Calculated properties

At the HISS level, an interfacial O-vacancy–NH complex at the HfO$_{2}$/Si(001) heterojunction (0.3 Å deep in a-HfO$_{2}$ from interface 1 (top (001) surface of Si)) (remark: one site in one model; the defect moves or rebonds away from this site; a nearby site is lower; not checked against measurements) shows an energy released on binding a free NH radical (positive if bound), charge 0 throughout of 5.85 eV and an E$_{bind}$ (gas-phase NH radical reference, >0 = bound), E$_{F}$ = E$_{CBM}$ of Si of 5.85 eV.
At the r²SCAN level, an O vacancy with added NH near the interface of SiO2 on the polar faces of 4H-SiC (model 3) (in a-SiO$_{2}$ 0.8 Å from interface 1, the Si-face 4H-SiC(0001)/a-SiO$_{2}$ interface) (remark: one site in one model; the passivant doesn't stay bonded at the defect; its rebonding leaves an atom further out short of a bond; not checked against measurements) shows an energy released on binding a free NH radical (positive if bound), charge +1 throughout of 5.65 eV.